First-principles data

Ti5Ru6Al (Immm) by HSE12s => density of states N(E) averaged over approximately EF ± 0.4 eV 0.235 states/eV per atom
cupric oxide (P4_2/mmc), substitutional Au on the Cu site, 1/16 substitution by HSE06 => density of states N(E) averaged over approximately EF ± 0.4 eV 0.382 states/eV per atom